DFT results

Within r2SCAN+rVV10, RbLiPaS<sub>3</sub> [Cmcm, #63] is found to have a largest sphere-integrated spin magnetisation of 0.93 μ_B and an energy of the lowest competing magnetic order relative to the lowest altermagnetic order of -1.3 meV per magnetic atom.